Simulation summary

formula	symmetry	system	functional	remark	result
Cu2ZnSnS4	Pmn21	Nb substituting for Sn, 1 in 4	PBE0	doubtful	calculated largest eigenvalue gap in the neighborhood of the Fermi level 1.763 eV
As₂CsRh₂	I4/mmm, No. 139	(101) surface plane, thickness t = 7.7 Å	SCAN+rVV10	-	E_vac − EF 3.9 eV
Ge₆Se₅SnTe₂	Imm2, No. 44	-	r²SCAN	doubtful: the gap is so narrow that the bands may be inverted	effective mass of electrons 0.15 m_e
Ag₃CuIn₄Te₈	P4̄, No. 81	Te-site Sb (next to 1 Ag, 1 Cu and 2 In), substituted fraction x = 1/16	PBEsol	-	substitution energy 0.9 eV
AlAs₆In₆Sb	R3m, No. 160	neutral As on the In site (site 3 of 6), supercell of 42 atoms	r²SCAN	-	average outward displacement of the defect's nearest neighbors -0.010 Å; max. displacement of host atoms 0.088 Å
Fr₂Pd₃Te₄	Fmmm, No. 69	(110) surface plane, thickness t = 8.9 Å	HSE06	doubtful: it includes the strain energy of another functional's geometry	surface energy γ 0.5 J/m²
Cd2HgO3	Imm2	(010) surface, 5.4 Å film	r²SCAN	-	average distance from each atom to its closest neighbor 2.123 Å; extent of the slab's atomic coordinates along the surface normal 3.738 Å
Cu₃O₄Sr	Cmmm, No. 65	neutral native Cu interstitial, supercell of 32 atoms	PBEsol	-	D(E) averaged from about 0.4 eV below to about 0.4 eV above EF 0.336 states/eV per atom; degree of spin polarisation around EF 0.42 %; net spin magnetic moment per cell 1.044 Bohr magnetons; maximum local spin moment 0.174 Bohr magnetons